At the the relaxation of a second structure type (r²SCAN) level, lithium iodide [No. 225] shows a calculated change of the functional's gap to the zinc-blende form of 0.06 eV and a change of volume to the zinc-blende form of 20.8 %.